Simulation summary

Q: What does r2SCAN meta-GGA give for Co on the Hf site in monoclinic HfO2 (spin magnetic moments of 3 and 2 μB in charge states +2 and +1, respectively, metastable in charge state +1) (remark: the same atoms are lower as another defect; the spin is unsure; one charge would lose its carrier to a band; the host also self-traps holes; from an extrapolated curve; such barriers missed their lab check, and real ones can be far lower)?
A: The nonradiative hole capture barrier in the Marcus approximation, charge state +1 before capture is 0.13 eV.